DFT results

Formula, Space group, Case, Method, Remark, Result
surface reaction cyclo[C(CH3)(SiI3)CHCHCHCH](ads) → MeCp(ads) + SiI3(ads) on PtSi(011) with Si termination (b < a < c setting), -, -, rev-vdW-DF2, not checked against measurements; a pose with a barely broken bond is lower, energy of reaction with all species adsorbed separately -0.90 eV
CFI2 + F⁻ channel of DEA to gaseous CF2I2, -, -, CCSD(T)//ωB97X-D3(BJ), not checked against measurements, 0 K thermochemical threshold energy 1.34 eV
"methylated amorphous SiO2 (a model of SiOCH), with 2.8 Si-CH3 and 1.4 OH per nm²", -, "reaction [C2H3O2]* + RuCpEt(CO)2 → [C2H3O2]Ru(C5H5)Et(CO)* + CO (RuCpEt(CO)2 = dicarbonyl(cyclopentadienyl)(ethyl)ruthenium) at a full inhibitor layer of acetic acid (bound by AcOH + OH* → C2H3O2* + H2O; 0.7 per nm²), 1.45 nm² cell, gas at 10 Pa", transition-state theory on HSE06-D3(BJ)//r²SCAN+rVV10, not checked against measurements; an unconfirmed saddle; one patch of a glass that a learned potential made; the slab may have a lower form; with estimated vibrations, "lg(r_net / s⁻¹) per site, competing pathways excluded, T = 150 °C -24.4; lg(r_net / s⁻¹) per site, competing pathways excluded, T = 250 °C -20.1; lg(r_net / s⁻¹) per site, competing pathways excluded, T = 350 °C -17.1"
gas-phase reaction Zr(OMe)4 + HF → ZrF(OMe)3 + MeOH, -, -, transition-state theory on PBE0-D3(BJ), not checked against measurements; the reactants first form a complex; the barrier from the reactants' complex may be much higher, log10 of the effective first-order rate constant in s⁻¹ for 100 Pa of coreactant at 400 °C 6.6
reaction Rh(Cp)* → Rh* + (Cp)* on Al/Rh-terminated RhAl(110), -, -, harmonic transition-state theory on rev-vdW-DF2, this method missed its lab check on barriers; a much lower path may exist; DFT didn't follow the whole path, "log10 k_fwd (s⁻¹) at 200 °C -6.7; log10 k_fwd (s⁻¹) at 300 °C -3.3; log10 k_fwd (s⁻¹) at 400 °C -0.9; log10 k_b (s⁻¹ per site, unit coverages) at 300 °C 4.2"
an O vacancy with added NH near the interface of amorphous HfO2 on amorphous In2O3, -, 1.0 Å into the amorphous HfO2 from interface 1, HSE06, one site in one model; the passivant doesn't stay bonded at the defect; its depth differs with its charge; this method missed its lab check, "a_iso (14N, atom with the most spin, q = +4) 16.6 MHz"
one Bi atom on free-standing monolayer 1H-MoTe2 with one Mo vacancy, -, -, r²SCAN+rVV10, this method missed its lab check, "binding energy at the most stable site, relative to the free atom (positive = bound) 2.68 eV; energy at the penetration transition state, referenced to the free atom -0.49 eV; energy at the most stable site relative to bulk Bi -0.13 eV; ΔE_TS for passing through the sheet (ref. bulk Bi) 2.06 eV; relative energy of the deepest site (zero: adatom on pristine sheet) -2.31 eV; E_TS for penetration vs. adatom on the pristine sheet -0.12 eV"
the reaction Co(cyclo[C(CHCH3)CHCHCHCH])(EtCp)* → Co(EtCp)* + cyclo[C(CHCH3)CHCHCHCH]* on Al/Co-terminated CoAl(110), -, -, r²SCAN+rVV10//rev-vdW-DF2, "the same calculation in rev-vdW-DF2 missed its lab check; the energy of spin polarization is rev-vdW-DF2's; may be too high, as its change with spin is borrowed; no saddle, as the path falls straight to the products; the slab's lower magnetic state isn't used", proposed-path barrier height above the adsorbed initial state 0.07 eV
"AlN(10-10), with one NH2 on each top Al and one H on each top N", -, "reaction N-AlEt2* + NH3 + NH3 → N-AlEt(NH2)* + C2H6 + NH3 (co-reactant's ligand exchange; following N-H* + AlEt3 → N-AlEt2* + C2H6; the grafted Al is bonded to one N and one NH2 of the surface), 0.93 nm² cell", RPBE//r²SCAN+rVV10, not checked against measurements, "energy of co-adsorbing both molecules ahead of reaction (negative when bound) -0.03 eV; reaction energy from separated reactants to separated products -1.30 eV; best-site reaction energy including product desorption, from separated reactants to separated products (best of the sites found) -1.39 eV; reaction energy to the adsorbed product state, referenced to the separated reactants, before desorption -1.10 eV; combined desorption energy of both gas-phase products -0.21 eV"
interstitial Fe inside the layer in free-standing monolayer 2H-MoTe2, -, -, rev-vdW-DF2, -, preferred charge state when the Fermi level lies at the middle of the band gap 0.00 e
layered hexagonal (held flat) Al0.67Sc0.33N with B on 8.33% of the cation sites, -, "clamped to the wurtzite phase's (0001) plane at +3% biaxial strain, one quasi-random Al28Sc16B4N48 cell", PBEsol, not checked against measurements, lattice parameter a 3.350 Å; lattice parameter c 4.416 Å
zirconium mononitride, "Fm-3m, No. 225", "Pt diffusion via vacancies, substituting for N, as a complex with a vacant N site", RPBE on r²SCAN geometries, the same calculation in r2SCAN missed its lab check, activation energy for diffusion with a frozen-in vacancy concentration 3.12 eV
2H-tungsten disulphide, -, "K interstitial, at the chemical-potential limit giving the lowest formation energy, Δμ(K) = -1.25 eV (elemental reference)", r²SCAN+rVV10 with HSE06 band edges, a lower state may be missing; not converged with the cell's size; not checked against measurements, formation energy at the VBM for charge state +1 1.64 eV; defect formation energy E^f for a mid-gap Fermi level 2.42 eV
clean Rh(111), -, "Si atom (in Cl2Si; bonded to 2 Cl, and to 3 Rh of the surface) of reacted SiH2Cl2 (split into Cl2Si (on Rh) and 2 × H (on Rh)), coverage = 1.01/nm2", PBEsol ΔSCF on r²SCAN+rVV10 geometries, not checked against measurements; other products may be lower, ΔBE(Si 2p3/2) vs. Si bonded to 2 H and 2 Cl in SiH2Cl2(g) after adding Φ of the adsorbate-free surface -2.98 eV
nucleophilic cleavage by F⁻ of the Si–N bond in the Si(NH2)3-NHSi(NH2)3 cluster model of Si3N4 in aqueous media, -, "plus 3 explicit H2O, etchant conc. 1 M, proceeding associatively", ωB97M-V/SMD//B3LYP-D4, this method missed its lab check, "electronic energy of the reactant complex relative to the isolated reactants -53.2 kJ/mol; electronic energy ΔE of the first TS (formation of the silicon-fluorine bond) with the isolated reactants as zero -19.9 kJ/mol; electronic energy change from the separated reactants to the first intermediate (adduct) -44.3 kJ/mol; electronic energy change from the isolated reactants to transition state 2 (hydrogen transfer) -2.5 kJ/mol; INT2 (adduct) electronic energy relative to infinitely separated reactants -20.4 kJ/mol; E_elec(TS3, Si–N cleavage) − ΣE_elec(isolated reactants) -3.6 kJ/mol"
Si_2O≡Si dangling bond near the Si(001)/HfSiO4 interface, -, "bottom interface Si(001)/HfSiO4, no. 2, 0.6 Å on the Si side", HSE06, one site in one model, "M_tot (spin) for charge state -1 0.00 Bohr magnetons; closest-neighbor bond length of the Si atom, to O, charge state -1 1.706 Å; Q(Si) from IAO analysis, charge state -1 0.17 e"